DFT results

compound & space group & system & method & remark & result \\
\hline
gas-phase dissociation BBr3(SMe2) → BBr3 + Me2S & - & - & CCSD(T)//ωB97X-D3(BJ) & not checked against measurements & bond dissociation energy at 0 K 0.84 eV \\
amorphous oxide with a metal composition of In:Ga:Zn = 5:1:6 & - & O atom (bonded to 1 In and 3 Zn; 3.50 Å from the defect) at an O vacancy (charge 0; the missing O was bonded to 1 In and 3 Zn; nearest metals In at 1.5 Å, Zn at 1.8 Å, Zn at 1.9 Å, Zn at 2.6 Å and Zn at 3.0 Å) & LAK on r²SCAN geometries & such values missed their lab check; a learned potential made the glass & quadrupole coupling C_Q of ¹⁷O -3.23 MHz \\
ordered Hf0.5Zr0.5O2 & Pc & vacant oxygen site, O site, CN = 2 Hf + 2 Zr, ⟨d⟩ = 2.19 Å, M = 0 μB (q = 0) and 1 μB (q = -1), metastable geometry for q = 0 & r2SCAN & from an extrapolated curve; such values missed their lab check & relaxation energy (charge -1, from the geometry of charge 0) 0.67 eV; Huang Rhys factor (charge -1, from the geometry of charge 0) 17 \\
the reaction Si2H6* + Cl* → SiH3SiH2* + HCl* on Mo(110) precovered with 8.9 Cl per nm² & - & 1.12 nm² cell & harmonic transition-state theory on optB88-vdW//rev-vdW-DF2 & the same calculation in rev-vdW-DF2 missed its lab check on clean surfaces' barriers; an adsorbed state may be short-lived; the layer rearranges into a higher form than its reference, and a lower one may exist; only an estimate, as no saddle converged & log10 of the forward rate constant in s⁻¹ (200 °C, per site at unit coverages) -7.0; log10 of the forward rate constant in s⁻¹ (300 °C, per site at unit coverages) -3.8; log10 of the forward rate constant in s⁻¹ (400 °C, per site at unit coverages) -1.5; log10 of the backward rate constant in s⁻¹ (300 °C, per site at unit coverages) 2.4 \\
CH3C(CH2)OH adsorbate on the Al/Rh-terminated RhAl(110) facet & - & - & rev-vdW-DF2 & this method missed its lab check & adsorption energy (negative if bound) -1.10 eV; formation energy (against CH4(g), H2O(g) and H2(g)) 2.24 eV \\
amorphous Al2O3 with 7.2 OH per 100 Å² of surface & - & reaction O-H* + Hf(MeCp)2Me2 → O-Hf(MeCp)2Me* + CH4 (Hf(MeCp)2Me2 = dimethylbis(methylcyclopentadienyl)hafnium), surface cell area 2.22 nm² & optB88-vdW//r²SCAN+rVV10 & r2SCAN+rVV10 missed its lab check on barriers; one patch of a glass that a learned potential made; the slab has a lower form & transition-state energy (relative to the separated reactants) -0.92 eV \\
Al(C2H5)F* fragmentation step giving AlF* + C2H5* on a CoAl(110) slab with an Al/Co mixed termination & - & - & r²SCAN+rVV10//rev-vdW-DF2 & the same calculation in rev-vdW-DF2 missed its lab check; the slab's lower magnetic state isn't used & activation barrier from the adsorbed reactant 0.10 eV \\
gas-phase dissociation NiH(dmap) → NiH + dmap & - & dmap: 1-dimethylamino-2-propoxo & B2GP-PLYP-D3(BJ)//ωB97X-D3(BJ) & not checked against measurements; spin-contaminated & bond dissociation energy at 0 K 4.23 eV \\
reaction Ru(C6H6)(chd)* → Ru(chd)* + C6H6* on Ru(0001) precovered with 3.8 NH per nm² & - & 1.59 nm² cell, chd: 1,3-cyclohexadiene & harmonic transition-state theory on RPBE//rev-vdW-DF2 & the path may rise further; any barrier to entering the layer is left out; only an estimate, as no saddle converged; may be too fast, as any rise to the separated fragments isn't counted & log10 of the reaction probability per collision from the gas (300 °C, if the layer doesn't block it) -20.8 \\
Al3Sc & Pm-3m & palladium incorporated on the scandium sublattice, chemical potentials bounded by the elemental phases or spontaneous vacancy formation, competing compounds not considered & r2SCAN & not checked against measurements & solution energy (Al-rich, Pd from bulk Pd) -0.64 eV; solution energy (Sc-rich, Pd from bulk Pd) 1.32 eV \\
aqueous conversion of [Fe(C2H8N2)(H2O)4]²⁺ (octahedral, quintet, ligand bound by 2 amine N) to [Fe(C2H8N2)(H2O)5]²⁺ (octahedral, quintet, ligand bound by 1 amine N) & - & balanced by liquid water; ligand, in any protonation state: ethylenediamine & LC-ωPBE-D3(BJ)/SMD//B3LYP-D4 with no outer waters & not checked against measurements & standard Gibbs energy change at 25 °C 41.0 kJ/mol \\
Al & Fm-3m & substitutional-interstitial Mo-N pair (Mo on the Al site), 108-atom host supercell, defects separated by 2.12 Å, no host atom adjacent to both, 3 aluminum atoms next to the nitrogen & r2SCAN & - & shortest N-Al distance 1.82 Å \\
CaCuP & P63/mmc & r2SCAN structure & PBEsol + Boltzmann transport with a constant relaxation time & the same calculation in r2SCAN missed its lab check on Hall coefficients for a constant mean free path; it has a gap, or nearly one, in some functional, so may be no metal; a component's sign depends on the scattering that is assumed; so anisotropic that a polycrystal's value can lie far from the mean & ordinary weak-field Hall coefficient at 295 K (negative if electron-like) (field along a) 82.5 ×10⁻¹⁰ m³/C; ordinary weak-field Hall coefficient at 295 K (negative if electron-like) (field along c) 256 ×10⁻¹⁰ m³/C; ordinary weak-field Hall coefficient at 295 K (negative if electron-like) (averaged over directions) 140 ×10⁻¹⁰ m³/C \\
gas-phase reaction Zr(OMe)4 + H2O → Zr(OH)(OMe)3 + MeOH & - & - & ωB97M-V//PBE0-D3(BJ) & not checked against measurements & reaction enthalpy at 298 K 8.0 kJ/mol; Gibbs energy of reaction at 298 K and 1 bar -5 kJ/mol; Gibbs energy of reaction at 500 K and 1 bar -15 kJ/mol; Gibbs energy of reaction at 700 K and 1 bar -25 kJ/mol \\
amorphous In-Ga-Zn oxide (In:Ga:Zn = 2:1:3) & - & Zn atom (bonded to 4 O; 3.74 Å from the defect) at an O vacancy holding one H (charge +1; as H on metal; the missing O was bonded to 1 In and 2 Zn; nearest metals Zn at 2.0 Å, Zn at 2.2 Å, In at 2.5 Å, Zn at 3.0 Å and In at 3.1 Å) & r2SCAN & not checked against measurements; a learned potential made the glass; without the cell's charged background, about 0.2 eV higher per unit of positive charge; with the core hole its sign may differ & initial-state Zn 1s binding-energy shift (relative to its element's mean in the defect-free film) -0.12 eV; initial-state Zn 1s binding-energy shift (relative to the same atom without the defect) -0.08 eV \\
aqueous cleavage of the Ge-F bond of Ge(OH)3-F by H2O2 (keeping its O-O bond) & - & microsolvated by 3 extra waters, 1 mol/L etchant, associative route & ωB97M-V/SMD//B3LYP-D4 & this method missed its lab check & electronic energy of the product complex relative to the separated reactants -11.8 kJ/mol \\
the gas-phase protolysis TaF5 + (CH3)3CNH2 → Ta((CH3)3CNH)F4 + HF & - & - & ωB97M-V//ωB97X-D3(BJ) & this method missed its lab check on transition metals' reaction enthalpies & reaction enthalpy at 298 K 50.0 kJ/mol; Gibbs energy of reaction at 100 °C and 1 bar 59.3 kJ/mol; Gibbs energy of reaction at 200 °C and 1 bar 62.2 kJ/mol; Gibbs energy of reaction at 300 °C and 1 bar 64.9 kJ/mol; Gibbs energy of reaction at 400 °C and 1 bar 67.7 kJ/mol \\
substitutional fluorine impurity (F_O) in an amorphous oxide of Ga and Zn in the atomic ratio 1:5 & - & in place of an O atom that was bonded to Ga at 1.82 and 1.84 Å and Zn at 1.98 Å, Fermi level at the bottom of the conduction band, with 1/2 F2 and 1/2 O2 as references & r2SCAN & a learned potential made the glass; not checked against measurements; one site in one model; the ion has left its site, so it's more like an interstitial near a neutral vacancy & formation energy (charge -1) 0.34 eV \\
reaction Ta(N(CH3)2)N* + H* → TaN* + HN(CH3)2* on N-terminated ε-TaN(10-11) & - & - & r²SCAN+rVV10//rev-vdW-DF2 & this method puts whole depositions too far uphill & reaction energy (each species adsorbed separately) 1.14 eV \\
first transition state in the aqueous oxidation of the In-P bond of In(OH)2(H2O)-PH2 (a cluster model of InP) by HO2⁻ & - & 3 further explicit waters, etchant at 1 mol/L, multistep oxidation; at this point: P-O forms, O-O breaks and 2 H transfers & ωB97M-V/SMD//B3LYP-D4 & probably too high, as this functional overestimates saddles with a long O-O bond & In-P Wiberg bond order (bond to the leaving group) 0.78; intrinsic atomic orbital charge on the central In 1.36 e; intrinsic atomic orbital charge on the leaving P -0.10 e \\
Pd2Si & P-62m & free-standing 0.56 nm thick (10-10) film, 7 atomic layers, both faces Pd-terminated and cut 0.34 Å above the next Si layer & r2SCAN & - & relaxed interlayer spacing (layers 1 and 2 from the top) 0.289 Å; relaxed interlayer spacing (layers 2 and 3 from the top) 0.250 Å; relaxed interlayer spacing (layers 3 and 4 from the top) 1.531 Å \\
ZnInGaO4 & R3m & niobium incorporated on the indium sublattice, ordered approximant, net defect charge +2 e, 1×10²⁶ defects/m³, e-ph scattering omitted & HSE06 (partly with r²SCAN force constants) + T-matrix and Boltzmann transport & the same calculation in r2SCAN missed its lab check on dopants that give free carriers; the defect's scattering is probably a little low; the change in the bonds probably reaches beyond the atoms calculated; the real, disordered material conducts heat much less well & mean phonon-defect scattering rate (0.5 THz) 0.024 ns⁻¹; mean phonon-defect scattering rate (1 THz) 0.32 ns⁻¹; mean phonon-defect scattering rate (1.5 THz) 2.3 ns⁻¹; mean phonon-defect scattering rate (2 THz) 62 ns⁻¹; mean phonon-defect scattering rate (3 THz) 69 ns⁻¹; mean phonon-defect scattering rate (4 THz) 83 ns⁻¹ \\
the reaction H2O2* → 2 OH* on Rh(111) & - & - & r²SCAN+rVV10//rev-vdW-DF2 & the same calculation in rev-vdW-DF2 missed its lab check; the saddle is mainly another motion than the bond's breaking; the slab's lower magnetic state isn't used & activation barrier from the adsorbed reactant 0.04 eV; energy of the transition state relative to the gas-phase reactant -0.75 eV \\
GaEt3 adsorbed on Si(100)-(2×1), with one F on each dimer atom & - & molecular adsorbate, areal density 0.85 nm⁻² & HSE06-D3//r²SCAN+rVV10 & not checked against measurements; at best metastable, as a reacted form is lower in r2SCAN+rVV10 & adsorption energy (negative if bound) -0.57 eV \\